{"compound": "hydroxylated monoclinic ZrO2(-111), with 4.5 bridging OH per nm²", "system": "reaction Hacac → acac* + H* (by O-H scission; Hacac = acetylacetone (enol)), 1.33 nm² cell, gas at 10 Pa", "method": "transition-state theory on ωB97M-V//r2SCAN+rVV10", "remark": "r2SCAN+rVV10 missed its lab check on sticking probabilities; a lower path may exist; the product can fall back, so it assumes a further step that takes 1 s", "log10 of net reaction events per site per second at 150 °C, disregarding competing reactions": 4.4, "log10 of net reaction events per site per second at 250 °C, disregarding competing reactions": 2.8, "log10 of net reaction events per site per second at 350 °C, disregarding competing reactions": 0.1, "log10 of net reaction events per site per second at 450 °C, disregarding competing reactions": -1.9}
{"compound": "the reaction CO* → C* + O* on Al/Ir-terminated IrAl(110)", "method": "harmonic transition-state theory on rev-vdW-DF2", "remark": "this method missed its lab check on barriers", "log10 of the forward rate constant in s⁻¹ at 200 °C": -17.1, "log10 of the forward rate constant in s⁻¹ at 300 °C": -12.0, "log10 of the forward rate constant in s⁻¹ at 400 °C": -8.4, "common logarithm of the rate constant of the back reaction in s⁻¹ per site, at 300 °C and unit coverages": 1.8, "log10 of the probability of reaction per surface impingement from the gas at 300 °C": -9.3}